[DFT (PBEsol)] Ni9Hf4Ti5 in P31m: cell volume per atom = 14.2 A^3/atom
[r2SCAN meta-GGA] Sr2PdAu5Ga2 in No. 99: cell volume per atom = 21.9 A^3/atom
[SevenNet-0 (machine-learned potential)] NbPtCu4 in No. 216: cell volume per atom = 13.2 A^3/atom
[PET-OMAD-S (machine-learned potential)] HfZr4Al in No. 38: cell volume per atom = 21.1 A^3/atom